{"formula": "Cs2SnAs2", "sg": "Ibam", "xc": "HSE06@PBE", "calculated minimum direct band gap [eV]": 1.790}
{"formula": "rhombohedral yttrium oxide Y₂O₃", "sg": "R3̄c, #167", "case": "at 2 GPa", "xc": "GLLB-SC", "calculated minimum direct band gap [eV]": 8.352, "measured": "Y2O3 (Ia-3) at ambient pressure: band gap = 5.6 eV (approximate)"}